compound; symmetry; case; theory; result
MnFeHfGe2; I-4m2; -; PET-OMat-S (machine-learned potential); "shear modulus (Hill average) 27.90 GPa; Young's modulus (Hill average) 78.57 GPa; elastic constant C11 159.3 GPa; elastic constant C12 158.6 GPa; elastic constant C13 105.9 GPa; elastic constant C33 219.6 GPa"
Ir7Cd; Fm-3m; on the lattice of Ir7Ga; SevenNet-0 (machine-learned potential); "shear modulus (Hill average) 72.97 GPa; Young's modulus (Hill average) 203.9 GPa; elastic constant C11 377.3 GPa; elastic constant C12 308.0 GPa; elastic constant C44 119.5 GPa; Poisson's ratio (Hill average) 0.397"
trigonal SrMnF₆; P312; -; MACE-MPA-0 (machine-learned potential); "shear modulus (Hill average) 12.26 GPa; Young's modulus (Hill average) 32.92 GPa; elastic constant C11 43.91 GPa; elastic constant C12 23.72 GPa; elastic constant C13 28.41 GPa; elastic constant C33 80.13 GPa"
Ca2Sn3O8; C2/m; -; r²SCAN; "shear modulus (Hill average) 51.93 GPa; Young's modulus (Hill average) 136.4 GPa; Poisson's ratio (Hill average) 0.314; longitudinal speed of sound in a polycrystal 6.086 km/s; transverse speed of sound in a polycrystal 3.171 km/s"
hexagonal RbYbSe₂; P6₃/mmc; at the lattice parameters of KYbSe₂; PET-OMat-S (machine-learned potential); "shear modulus (Hill average) 26.60 GPa; Young's modulus (Hill average) 66.99 GPa; elastic constant C11 78.77 GPa; elastic constant C12 29.36 GPa; elastic constant C13 30.29 GPa; elastic constant C33 79.83 GPa"
TiFe2Si; Fm-3m; -; r²SCAN; "shear modulus (Hill average) 170.4 GPa; Young's modulus (Hill average) 417.2 GPa; elastic constant C11 491.5 GPa; elastic constant C12 132.4 GPa; elastic constant C44 164.5 GPa"
monoclinic Ba₄SbBr₅; C2/m; -; GGA-PBEsol; "shear modulus (Hill average) 7.87 GPa; Young's modulus (Hill average) 21.10 GPa; Poisson's ratio (Hill average) 0.341; longitudinal speed of sound in a polycrystal 2.669 km/s; transverse speed of sound in a polycrystal 1.312 km/s"
hexagonal RbKHgSb; P6₃mc; -; PET-OMAD-S (machine-learned potential); "shear modulus (Hill average) 5.55 GPa; Young's modulus (Hill average) 14.81 GPa; energy relative to the P-6m2 structure -0.54 meV/atom; Poisson's ratio (Hill average) 0.334; longitudinal speed of sound in a polycrystal 2.092 km/s; transverse speed of sound in a polycrystal 1.044 km/s"
TbCuC2; Amm2; -; SevenNet-0 (machine-learned potential); "shear modulus (Hill average) 52.08 GPa; Young's modulus (Hill average) 136.5 GPa; Poisson's ratio (Hill average) 0.310; longitudinal speed of sound in a polycrystal 4.872 km/s; transverse speed of sound in a polycrystal 2.554 km/s; elastic Debye temperature 363.4 K"
rhombohedral RbIBr₆; R3̄m; -; PET-MAD-S 1.6 (machine-learned potential); "shear modulus (Hill average) 4.86 GPa; Young's modulus (Hill average) 12.60 GPa; elastic constant C11 12.37 GPa; elastic constant C12 5.93 GPa; elastic constant C13 11.80 GPa; elastic constant C33 24.99 GPa"
1T-HfSe₂; -; -; r²SCAN+D3(BJ); "shear modulus (Hill average) 24.96 GPa; Young's modulus (Hill average) 60.59 GPa; elastic constant C11 128.0 GPa; elastic constant C12 25.04 GPa; elastic constant C13 8.24 GPa"
trigonal ordered Na₀.₅Li₀.₅NbS₂; P3̄m1; -; PET-OMAD-S (machine-learned potential); "shear modulus (Hill average) 49.89 GPa; Young's modulus (Hill average) 123.6 GPa; elastic constant C11 166.1 GPa; elastic constant C12 59.54 GPa; elastic constant C13 34.76 GPa; elastic constant C33 129.2 GPa"